Computed values

1. CdZr4(PO4)6 (space group R-3): DFT-r2SCAN phonon free energy Fph(50 K) 90 meV/atom, phonon free energy Fph(100 K) 88 meV/atom, phonon free energy Fph(200 K) 80 meV/atom, phonon free energy Fph(298 K) 65 meV/atom, phonon free energy Fph(600 K) -13 meV/atom, phonon free energy Fph(1000 K) -167 meV/atom
2. Mn1 Se8 V4 (space group F-43m, No. 216): DFT-r2SCAN phonon free energy Fph(50 K) 32 meV/atom, phonon free energy Fph(100 K) 29 meV/atom, phonon free energy Fph(200 K) 11 meV/atom, phonon free energy Fph(298 K) -18 meV/atom, phonon free energy Fph(600 K) -149 meV/atom, phonon free energy Fph(1000 K) -382 meV/atom
3. Ca1 Zn2 (space group P6_3/mmc, No. 194): DFT-r2SCAN phonon free energy Fph(50 K) 24 meV/atom, phonon free energy Fph(100 K) 19 meV/atom, phonon free energy Fph(200 K) -4 meV/atom, phonon free energy Fph(298 K) -39 meV/atom, phonon free energy Fph(600 K) -188 meV/atom, phonon free energy Fph(1000 K) -447 meV/atom
4. PdS2O6F2 (space group P-3): r²SCAN+rVV10 phonon free energy Fph(50 K) 90 meV/atom, phonon free energy Fph(100 K) 87 meV/atom, phonon free energy Fph(200 K) 76 meV/atom, phonon free energy Fph(298 K) 59 meV/atom, phonon free energy Fph(600 K) -27 meV/atom, phonon free energy Fph(1000 K) -191 meV/atom
5. SrZn(OH)4·H2O (space group P-1, No. 2): DFT-r2SCAN phonon free energy Fph(50 K) 172 meV/atom, phonon free energy Fph(100 K) 171 meV/atom, phonon free energy Fph(200 K) 163 meV/atom, phonon free energy Fph(298 K) 149 meV/atom, phonon free energy Fph(600 K) 79 meV/atom, phonon free energy Fph(1000 K) -57 meV/atom
6. F2 I2 O6 Sn1 (space group P2_1, No. 4): r²SCAN+rVV10 phonon free energy Fph(50 K) 64 meV/atom, phonon free energy Fph(100 K) 61 meV/atom, phonon free energy Fph(200 K) 50 meV/atom, phonon free energy Fph(298 K) 31 meV/atom, phonon free energy Fph(600 K) -65 meV/atom, phonon free energy Fph(1000 K) -247 meV/atom
7. Fe1 O5 Y2 (space group Pnma, No. 62): r²SCAN+U phonon free energy Fph(50 K) 62 meV/atom, phonon free energy Fph(100 K) 61 meV/atom, phonon free energy Fph(200 K) 52 meV/atom, phonon free energy Fph(298 K) 36 meV/atom, phonon free energy Fph(600 K) -52 meV/atom, phonon free energy Fph(1000 K) -224 meV/atom
8. MnSb2O6 (space group P-31m): r²SCAN+U phonon free energy Fph(50 K) 72 meV/atom, phonon free energy Fph(100 K) 70 meV/atom, phonon free energy Fph(200 K) 62 meV/atom, phonon free energy Fph(298 K) 47 meV/atom, phonon free energy Fph(600 K) -33 meV/atom, phonon free energy Fph(1000 K) -195 meV/atom
9. In2AsP (space group P-4m2): r²SCAN+rVV10 phonon free energy Fph(50 K) 32 meV/atom, phonon free energy Fph(100 K) 27 meV/atom, phonon free energy Fph(200 K) 6 meV/atom, phonon free energy Fph(298 K) -25 meV/atom, phonon free energy Fph(600 K) -164 meV/atom, phonon free energy Fph(1000 K) -406 meV/atom
10. Cu1 S1 Sc1 Se1 (space group C2/m, No. 12): DFT-r2SCAN phonon free energy Fph(50 K) 33 meV/atom, phonon free energy Fph(100 K) 30 meV/atom, phonon free energy Fph(200 K) 12 meV/atom, phonon free energy Fph(298 K) -16 meV/atom, phonon free energy Fph(600 K) -145 meV/atom, phonon free energy Fph(1000 K) -375 meV/atom
11. Ge1 Li2 S4 Sr1 (space group I-42m, No. 121): DFT-r2SCAN phonon free energy Fph(50 K) 43 meV/atom, phonon free energy Fph(100 K) 40 meV/atom, phonon free energy Fph(200 K) 26 meV/atom, phonon free energy Fph(298 K) 2 meV/atom, phonon free energy Fph(600 K) -112 meV/atom, phonon free energy Fph(1000 K) -321 meV/atom
12. Cl6 Pd1 Tl2 (space group Fm-3m, No. 225): r²SCAN+rVV10 phonon free energy Fph(50 K) 26 meV/atom, phonon free energy Fph(100 K) 18 meV/atom, phonon free energy Fph(200 K) -9 meV/atom, phonon free energy Fph(298 K) -47 meV/atom, phonon free energy Fph(600 K) -207 meV/atom, phonon free energy Fph(1000 K) -478 meV/atom
13. Mn1 O6 Pd1 Te1 (space group P-31c, No. 163): r²SCAN+U phonon free energy Fph(50 K) 72 meV/atom, phonon free energy Fph(100 K) 71 meV/atom, phonon free energy Fph(200 K) 64 meV/atom, phonon free energy Fph(298 K) 49 meV/atom, phonon free energy Fph(600 K) -29 meV/atom, phonon free energy Fph(1000 K) -188 meV/atom
14. Al2 C2 Ca1 (space group P-3m1, No. 164): DFT-r2SCAN phonon free energy Fph(50 K) 76 meV/atom, phonon free energy Fph(100 K) 76 meV/atom, phonon free energy Fph(200 K) 71 meV/atom, phonon free energy Fph(298 K) 59 meV/atom, phonon free energy Fph(600 K) -11 meV/atom, phonon free energy Fph(1000 K) -158 meV/atom
15. Eu1 K3 O8 P2 (space group P2_1/m, No. 11): DFT-r2SCAN phonon free energy Fph(50 K) 74 meV/atom, phonon free energy Fph(100 K) 72 meV/atom, phonon free energy Fph(200 K) 60 meV/atom, phonon free energy Fph(298 K) 40 meV/atom, phonon free energy Fph(600 K) -53 meV/atom, phonon free energy Fph(1000 K) -231 meV/atom
16. ordered AgGaSe1.5S0.5 (space group C2, No. 5): DFT-r2SCAN phonon free energy Fph(50 K) 27 meV/atom, phonon free energy Fph(100 K) 20 meV/atom, phonon free energy Fph(200 K) -4 meV/atom, phonon free energy Fph(298 K) -40 meV/atom, phonon free energy Fph(600 K) -193 meV/atom, phonon free energy Fph(1000 K) -454 meV/atom
17. F9 Ir2 Ni1 (space group P321, No. 150): r²SCAN+U phonon free energy Fph(50 K) 54 meV/atom, phonon free energy Fph(100 K) 52 meV/atom, phonon free energy Fph(200 K) 39 meV/atom, phonon free energy Fph(298 K) 19 meV/atom, phonon free energy Fph(600 K) -83 meV/atom, phonon free energy Fph(1000 K) -276 meV/atom
18. GeP (germanium monophosphide) (space group R3m, No. 160): r²SCAN+rVV10 phonon free energy Fph(50 K) 44 meV/atom, phonon free energy Fph(100 K) 41 meV/atom, phonon free energy Fph(200 K) 27 meV/atom, phonon free energy Fph(298 K) 3 meV/atom, phonon free energy Fph(600 K) -111 meV/atom, phonon free energy Fph(1000 K) -320 meV/atom
19. Au2 Ba1 S4 Sn1 (space group I222, No. 23): r²SCAN+rVV10 phonon free energy Fph(50 K) 29 meV/atom, phonon free energy Fph(100 K) 23 meV/atom, phonon free energy Fph(200 K) -2 meV/atom, phonon free energy Fph(298 K) -38 meV/atom, phonon free energy Fph(600 K) -190 meV/atom, phonon free energy Fph(1000 K) -450 meV/atom
20. NaEuCu2F8 (space group I422): DFT-r2SCAN phonon free energy Fph(50 K) 47 meV/atom, phonon free energy Fph(100 K) 45 meV/atom, phonon free energy Fph(200 K) 32 meV/atom, phonon free energy Fph(298 K) 9 meV/atom, phonon free energy Fph(600 K) -99 meV/atom, phonon free energy Fph(1000 K) -300 meV/atom
21. As1 Cd1 H1 Sr1 (space group P6_3mc, No. 186): DFT-r2SCAN phonon free energy Fph(50 K) 55 meV/atom, phonon free energy Fph(100 K) 50 meV/atom, phonon free energy Fph(200 K) 31 meV/atom, phonon free energy Fph(298 K) 2 meV/atom, phonon free energy Fph(600 K) -123 meV/atom, phonon free energy Fph(1000 K) -345 meV/atom
22. Au1 Cs3 Te2 (space group R-3c, No. 167): r²SCAN+rVV10 phonon free energy Fph(50 K) 8 meV/atom, phonon free energy Fph(100 K) -6 meV/atom, phonon free energy Fph(200 K) -50 meV/atom, phonon free energy Fph(298 K) -106 meV/atom, phonon free energy Fph(600 K) -323 meV/atom, phonon free energy Fph(1000 K) -671 meV/atom
23. As4 Ba3 Li4 (space group Immm, No. 71): DFT-r2SCAN phonon free energy Fph(50 K) 31 meV/atom, phonon free energy Fph(100 K) 26 meV/atom, phonon free energy Fph(200 K) 5 meV/atom, phonon free energy Fph(298 K) -26 meV/atom, phonon free energy Fph(600 K) -165 meV/atom, phonon free energy Fph(1000 K) -409 meV/atom
24. Ag2CdSnTe4 (space group I-42m): r²SCAN+rVV10 phonon free energy Fph(50 K) 16 meV/atom, phonon free energy Fph(100 K) 7 meV/atom, phonon free energy Fph(200 K) -26 meV/atom, phonon free energy Fph(298 K) -71 meV/atom, phonon free energy Fph(600 K) -252 meV/atom, phonon free energy Fph(1000 K) -553 meV/atom
25. In3 La1 S6 (space group P2_1/m, No. 11): DFT-r2SCAN phonon free energy Fph(50 K) 33 meV/atom, phonon free energy Fph(100 K) 29 meV/atom, phonon free energy Fph(200 K) 10 meV/atom, phonon free energy Fph(298 K) -19 meV/atom, phonon free energy Fph(600 K) -151 meV/atom, phonon free energy Fph(1000 K) -386 meV/atom
26. double perovskite Eu2HoTaO6: DFT-r2SCAN phonon free energy Fph(50 K) 53 meV/atom, phonon free energy Fph(100 K) 50 meV/atom, phonon free energy Fph(200 K) 37 meV/atom, phonon free energy Fph(298 K) 15 meV/atom, phonon free energy Fph(600 K) -92 meV/atom, phonon free energy Fph(1000 K) -290 meV/atom
27. Co1 Fe3 (space group P4/mmm, No. 123): DFT-r2SCAN phonon free energy Fph(50 K) 43 meV/atom, phonon free energy Fph(100 K) 42 meV/atom, phonon free energy Fph(200 K) 31 meV/atom, phonon free energy Fph(298 K) 11 meV/atom, phonon free energy Fph(600 K) -94 meV/atom, phonon free energy Fph(1000 K) -290 meV/atom
28. C16H10ClN3O2Zn (space group P21/m): r²SCAN+rVV10 phonon free energy Fph(50 K) 193 meV/atom, phonon free energy Fph(100 K) 192 meV/atom, phonon free energy Fph(200 K) 186 meV/atom, phonon free energy Fph(298 K) 177 meV/atom, phonon free energy Fph(600 K) 129 meV/atom, phonon free energy Fph(1000 K) 27 meV/atom
29. In1 Mo1 O6 Sn1 (space group P4_2nm, No. 102): r²SCAN+U phonon free energy Fph(50 K) 69 meV/atom, phonon free energy Fph(100 K) 68 meV/atom, phonon free energy Fph(200 K) 60 meV/atom, phonon free energy Fph(298 K) 45 meV/atom, phonon free energy Fph(600 K) -37 meV/atom, phonon free energy Fph(1000 K) -201 meV/atom
30. SrAg6O4 (space group Pnna): DFT-r2SCAN phonon free energy Fph(50 K) 36 meV/atom, phonon free energy Fph(100 K) 30 meV/atom, phonon free energy Fph(200 K) 7 meV/atom, phonon free energy Fph(298 K) -25 meV/atom, phonon free energy Fph(600 K) -167 meV/atom, phonon free energy Fph(1000 K) -413 meV/atom
31. Ga2 Mg2 Te5 (space group P-3m1, No. 164): r²SCAN+rVV10 phonon free energy Fph(50 K) 23 meV/atom, phonon free energy Fph(100 K) 17 meV/atom, phonon free energy Fph(200 K) -9 meV/atom, phonon free energy Fph(298 K) -46 meV/atom, phonon free energy Fph(600 K) -203 meV/atom, phonon free energy Fph(1000 K) -471 meV/atom
32. Ba3 O6 Rh1 Y1 (space group R-3c, No. 167): DFT-r2SCAN phonon free energy Fph(50 K) 50 meV/atom, phonon free energy Fph(100 K) 47 meV/atom, phonon free energy Fph(200 K) 35 meV/atom, phonon free energy Fph(298 K) 13 meV/atom, phonon free energy Fph(600 K) -93 meV/atom, phonon free energy Fph(1000 K) -290 meV/atom